Computed values

formula  case  theory  remark  harmonic wavenumber (intensity-weighted mean) [cm-1]
AlN(0001), with OH on three in four of the top Al atoms and H2O on the rest  band of the Al-O stretch of OH bonded to Al (mixed with the bend of OH bonded to Al; motion of the slab's own bonds; the higher in wavenumber of 2 such; 2 modes per cell), 1.0 nm² cell  r2SCAN+rVV10  the slab has an unscreened polarization field; noisy force constants  797